Cr4CoGaSi2 (space group I4/mcm) was studied in r2SCAN, where its D_calc equals 6.31 g/cc, its decomposition energy (negative if stable) equals 92 meV per atom, its crystal binding energy relative to isolated atoms equals 4.01 eV/atom and its Fermi-level density of states equals 0.54 per eV per atom.